Computed values

Calculations on a strontium-for-silicon substitution in orthorhombic Si2ON2 (#36) with r2SCAN yield an unpaired-spin count for q = +2 of 0.0, an unpaired-spin count for q = -1 of 1 and an unpaired-spin count for q = -2 of 0.0. With r2SCAN (VASP), we obtain for Sc on Ga's site at the antiphase boundary on (110) in cubic GaSb (#216) (q = 0) a relaxation volume at a bulk-like site far from the fault plane of 15.3 Å³. Calculations on B in place of one W atom 3.1 Å below the W(100) surface (B relaxes off the site) with r2SCAN+rVV10 on rescaled rev-vdW-DF2 geometries (remark: the same calculation in rev-vdW-DF2 missed its lab check on pure metals) yield a ΔE_sub (B from BH3(g) − 3/2 H2(g), W to W(s)) of 1.57 eV and an E_segr from a like site at 4.6 Å depth to this site (negative if exothermic) of -0.66 eV. Calculations on TiBr4 + Zn(C2H5)2 → Ti(C2H5)Br3 + Zn(C2H5)Br (gas-phase ligand exchange) with r2SCAN-D4//ωB97X-D3(BJ) (remark: not checked against measurements; part of the path wasn't followed, so the barrier may be higher) yield an activation enthalpy ΔH‡ at 298 K relative to separated reactants (singlet pathway) of 5.7 kJ mol⁻¹. With r2SCAN, we obtain for an In atom (bonded to 5 O; 3.62 Å from the defect) at interstitial H (charge -1; as a hydroxyl; nearest metals Zn at 2.4 Å, In at 2.7 Å, In at 2.8 Å, Zn at 2.9 Å and In at 2.9 Å) in amorphous InGaZnO4 of low density (4.75 g/cm³) (remark: such values missed their lab check, which had only other elements; a learned potential made the glass; metals trap two of the electrons, and in HSE06 such forms are almost never as stable as charge +1; includes a lasting rearrangement of the glass) a ¹¹⁵In quadrupole coupling C_Q (eQV_zz/h) of -141 MHz and an EFG tensor asymmetry of 0.68. With ωB97M-V//ωB97X-D3(BJ), we obtain for gaseous Co(SiH3)(CO) (name: carbonyl(silyl)cobalt) (remark: not checked against measurements; unsure, as CCSD(T) disagrees; spin-contaminated) an adiabatic electron affinity (AEA) of 1.38 eV. Calculations on gaseous AsCl2 (name: arsenic dichloride) with ωB97X-D3(BJ) yield a vibrational zero-point energy of 0.064 eV. With r2SCAN+rVV10, we obtain for SF6 adsorbate on a clean MgO(100) substrate (associative (non-dissociative) adsorption at 0.71 nm⁻²) (remark: not checked against measurements) a ΔE_ads (negative means binding) of -0.28 eV.